Crystal & Case & Theory & Remark & Core-level C 1s binding-energy shift (relative to C bonded to 2 H and 2 C in gaseous Si(nPr)Cl3) [eV] \\
\hline
amorphous SiO2 surface at a coverage of 4.1 OH per nm² & C atom (in C3H7Cl2Si; bonded to 2 H and 2 C) of the adsorbed product of the step O-H* + Si(nPr)Cl3 → O-Si(nPr)Cl2* + HCl, coverage = 0.69/nm2 & PBEsol ΔSCF on r2SCAN+rVV10 geometries & not checked against measurements; one small patch, and a learned potential made the glass; the surface is metastable, as it has a lower form; the product may have lower forms & -0.57 \\